Simulation summary

CdInSbS (R3m), at 600 K by r²SCAN+rVV10 => lattice thermal conductivity (κ_l) along [100] 2.9 W/m-K, lattice thermal conductivity along [010] 2.9 W/m-K, c-axis lattice thermal conductivity 2.5 W/m-K
NaAuF4 (sodium tetrafluoroaurate(III)) (I4/mcm, tetragonal), T = 300 K by r2SCAN => lattice component of thermal conductivity (κ_l) 1.5 W/m-K, lattice contribution to thermal conductivity in the isotopically pure limit 1.5 W/m-K, lattice thermal conductivity at a grain size of 100 nm 1.3 W/m-K, lattice component of thermal diffusivity 0.60 mm²/s, C_V/V 2.58 MJ/(m³ K), heat-capacity-weighted anharmonic phonon linewidth as a percentage of frequency 5.3
K2Cu3US5 (Cmcm, orthorhombic), T = 300 K by r2SCAN (remark: metallic, and in good metals electrons carry most of the heat; the lattice part leaves out scattering by electrons, so may be too high) => lattice component of thermal conductivity (κ_l) 1.4 W/m-K, lattice contribution to thermal conductivity in the isotopically pure limit 1.5 W/m-K, lattice thermal conductivity at a grain size of 100 nm 1.2 W/m-K, lattice component of thermal diffusivity 0.82 mm²/s, C_V/V 1.77 MJ/(m³ K), heat-capacity-weighted anharmonic phonon linewidth as a percentage of frequency 3.5
BaUO4 (barium monouranate) (Pbcm, orthorhombic), T = 600 K by r2SCAN => lattice thermal conductivity (κ_l) along [100] 1.2 W/m-K, lattice thermal conductivity along [010] 1.7 W/m-K, c-axis lattice thermal conductivity 1.9 W/m-K